crystal & space group & system & theory & result \\
\hline
CuRhSe$_4$ (1 0 0) surface & #10 & 14.4 Å film & r²SCAN+SOC & E$_{vac}$ − E$_F$ 5.93 eV \\
SnGe$_2$Si$_5$ & #121 & - & GGA-PBEsol & optical absorption threshold at 10 per micron 1.914 eV; reflectivity at 589 nm 48.31 %; RI at 589 nm 5.399; extinction coefficient k at 589 nm 0.911; RI at 193 nm 0.761; extinction coefficient k at 193 nm 2.432 \\
Al$_6$CuTa & #123 & $\mathrm{Mn_{Cu}}$ defect, 1 in 4 & r²SCAN & energy of substitution -1.00 eV \\
Ti$_2$ZrN$_3$ & #164 & $\mathrm{C_{N}}$ defect (site 2 of 4), 1 in 24 & MACE-MPA-0 (machine-learned potential) & energy of substitution 1.45 eV \\